Computed values

Formula; Symmetry; Theory; Result
Li2TlLaO4; I-42m, no. 121; r2SCAN; "average QTAIM atomic volume of Li 3.2 Å^3; average QTAIM atomic volume of Tl 17.2 Å^3; average QTAIM atomic volume of La 18.9 Å^3; average QTAIM atomic volume of O 15.3 Å^3"
Rb3Al2(PO4)3; Cmc21, no. 36; r2SCAN; "average QTAIM atomic volume of Rb 26.8 Å^3; average QTAIM atomic volume of Al 3.5 Å^3; average QTAIM atomic volume of P 2.8 Å^3; average QTAIM atomic volume of O 18.2 Å^3"
C14H10Br2Cu2N4; P21/c, no. 14; r²SCAN+rVV10; "average QTAIM atomic volume of Cu 13.8 Å^3; average QTAIM atomic volume of C 10.5 Å^3; average QTAIM atomic volume of N 11.9 Å^3; average QTAIM atomic volume of H 6.5 Å^3; average QTAIM atomic volume of Br 37.5 Å^3"
SrPtCuGe2; I-4m2, no. 119; r2SCAN; "average QTAIM atomic volume of Sr 17.9 Å^3; average QTAIM atomic volume of Pt 23.9 Å^3; average QTAIM atomic volume of Cu 15.1 Å^3; average QTAIM atomic volume of Ge 19.7 Å^3"
Ag3Zn3Ga; P-1; r2SCAN; "average QTAIM atomic volume of Ag 18.2 Å^3; average QTAIM atomic volume of Zn 14.2 Å^3; average QTAIM atomic volume of Ga 16.6 Å^3"
Ca3Al3N5; P-1; r2SCAN; "average QTAIM atomic volume of Ca 12.7 Å^3; average QTAIM atomic volume of Al 3.8 Å^3; average QTAIM atomic volume of N 19.1 Å^3"
Co3FeS4; P-43m; r2SCAN; "average QTAIM atomic volume of Co 12.4 Å^3; average QTAIM atomic volume of Fe 10.2 Å^3; average QTAIM atomic volume of S 24.5 Å^3"
Ni3Ir; I4/mmm; r2SCAN; "average QTAIM atomic volume of Ni 10.1 Å^3; average QTAIM atomic volume of Ir 16.2 Å^3"
Cu5PdS4; Pmmn; r2SCAN; "average QTAIM atomic volume of Cu 12.7 Å^3; average QTAIM atomic volume of Pd 16.4 Å^3; average QTAIM atomic volume of S 19.6 Å^3"
PaPd6Cu; P4/mmm, no. 123; r2SCAN; "average QTAIM atomic volume of Pa 17.1 Å^3; average QTAIM atomic volume of Pd 16.2 Å^3; average QTAIM atomic volume of Cu 12.3 Å^3"
CaTiSeO6; P-31c; r2SCAN; "average QTAIM atomic volume of Ca 12.3 Å^3; average QTAIM atomic volume of Ti 6.9 Å^3; average QTAIM atomic volume of Se 6.2 Å^3; average QTAIM atomic volume of O 13.7 Å^3"
Sc3Mg2Cu3; Immm, no. 71; r2SCAN; "average QTAIM atomic volume of Sc 12.5 Å^3; average QTAIM atomic volume of Mg 15.6 Å^3; average QTAIM atomic volume of Cu 25.7 Å^3"